Calculated properties

rhombohedral Ba2AuO2I [#166]
functional: revTPSS
computed electronic band gap: 2.32 eV

ScV2B6 [P6/mmm], (10-10) surface, 4.5 Å film
functional: hybrid DFT (HSE06)
computed electronic band gap: 0.00 eV